Simulation summary

1. ilmenite-type MgSnO3 in R-3, ion: Cu, by: interstitial, directions: 1: HSE06 (on a learned potential's structures, which DFT didn't relax again where its forces were small, with any size correction from that potential's own relaxations, and in HSE06's lattice) migration barrier for interstitial Cu along the easiest path, by HSE06 1.25 eV
2. LaVO4 in P21/c: HSE06 (on a learned potential's structures, which DFT didn't relax again where its forces were small, with any size correction from that potential's own relaxations, and in HSE06's lattice) (remark: here with no correction for the supercell's size) migration barrier for interstitial Cu along the easiest path, by HSE06 1.30 eV